First-principles data

Task: estimate the r2SCAN+rVV10+SOC result for ZrC12 [Fm-3m, No. 225].
Answer: formation energy per atom 2.21 eV per atom